[r2SCAN] intermetallic Hf₆FeRh₅ [Cmmm]: net magnetic moment = 0.0 μB/atom